Simulation summary

Q: What does HSE give for the (010) face of BiMnO4 (Cmmm, no. 65) (10.1-Å-thick slab)?
A: The net magnetic moment is 0.4 μB per atom.